Crystal  Space group  Theory  Result
orthorhombic Ca₃PtSb₂  Pnma  the study of doping limits (r2SCAN+rVV10, against HSE06's band edges)  EC − EF at the n-type doping limit -0.67 eV; E_pin(p-type) − E_VBM -0.72 eV; min(n-type doping limit below CBM, p-type doping limit above VBM) -0.72 eV
monoclinic InSb₂S₄I  C2/m  the study of doping limits (r2SCAN+rVV10, against HSE06's band edges)  EC − EF at the n-type doping limit 0.408 eV
MgCN2  R-3m  the study of doping limits (r2SCAN+rVV10, against HSE06's band edges)  EC − EF at the n-type doping limit 0.74 eV; E_pin(p-type) − E_VBM 0.99 eV; larger of the n-type and p-type doping limits 0.99 eV
tetragonal ordered ZnTe₀.₅Se₀.₅  I4̄2d  the study of doping limits (r2SCAN, against HSE06's band edges)  EC − EF at the n-type doping limit 0.09 eV; E_pin(p-type) − E_VBM -0.44 eV
beta-Si₃N₄  -  the study of doping limits (r2SCAN, against HSE06's band edges)  EC − EF at the n-type doping limit 0.48 eV; E_pin(p-type) − E_VBM -0.98 eV
CsDyZnSe3  Cmcm  the study of doping limits (r2SCAN+rVV10, against HSE06's band edges)  EC − EF at the n-type doping limit 0.53 eV; E_pin(p-type) − E_VBM -0.21 eV; min(n-type doping limit below CBM, p-type doping limit above VBM) -0.21 eV
tetragonal Ag₂CdGeTe₄  I4̄  the study of doping limits (r2SCAN+rVV10, against HSE06's band edges)  EC − EF at the n-type doping limit 0.361 eV; E_pin(p-type) − E_VBM 0.07 eV
monoclinic Ag₂In₂Te₃S  C2  the study of doping limits (r2SCAN+rVV10, against HSE06's band edges)  EC − EF at the n-type doping limit 0.15 eV; E_pin(p-type) − E_VBM 0.00 eV